{"formula": "clean Mo(110) surface", "case": "C atom (bonded to H and 2 C, and to Mo of the surface; C-C 1.49 Å, C-surface Mo 2.09 Å; one of 2 alike) of intact adsorbed Mo(C6H6)2, coverage 0.89 per nm²", "xc": "r²SCAN on r²SCAN+rVV10 geometries", "remark": "partly dissociated, with a bond stretched by over 18%", "ground-state QTAIM charge of C [e]": -0.23, "Bader charge of C with the core hole (hole charge included) [e]": -1.16, "adsorbate's uptake of Bader electrons in response to core ionisation (overstates the charge transfer)": 0.90, "full span of initial-state C 1s XPS shifts within the set of like atoms (highest − lowest) [eV]": 0.31}
{"formula": "amorphous Al2O3 with 7.2 OH per nm²", "case": "C atom (in C12H33N4Zr; bonded to 2 H, N and C; one of 4 alike) of reacted Zr(NEtMe)4 (turned into C12H33N4Zr (with H from the slab, on O)), coverage 0.45 per nm²", "xc": "r²SCAN on r²SCAN+rVV10 geometries", "remark": "one small patch, and a learned potential made the glass; the surface is metastable, as it has a lower form; other products may be lower", "ground-state QTAIM charge of C [e]": 0.46, "Bader charge of C with the core hole (hole charge included) [e]": -0.70, "adsorbate's uptake of Bader electrons in response to core ionisation (overstates the charge transfer)": 0.06, "full span of initial-state C 1s XPS shifts within the set of like atoms (highest − lowest) [eV]": 0.47}
{"formula": "p(2×2)-O/Pt(111) (0.25 ML, fcc hollow)", "case": "C atom (in C5H4N; bonded to H, N and C) of reacted pyridine (split into C5H4N (on O and Pt) and H (on Pt)), coverage 0.94 per nm²", "xc": "r²SCAN on r²SCAN+rVV10 geometries", "remark": "other products may be lower", "ground-state QTAIM charge of C [e]": 0.42, "Bader charge of C with the core hole (hole charge included) [e]": -0.75, "adsorbate's uptake of Bader electrons in response to core ionisation (overstates the charge transfer)": 0.61}
{"formula": "hydroxylated (111) surface of bixbyite-type In2O3 with a bridging OH coverage of 3.4 nm⁻²", "case": "C atom (in C2H3O2; bonded to 2 O and C) of the adsorbed product of the step OH* + AcOH → OAc* + H2O, coverage 0.56 per nm²", "xc": "r²SCAN on r²SCAN+rVV10 geometries", "remark": "the product may have lower forms", "ground-state QTAIM charge of C [e]": 1.69}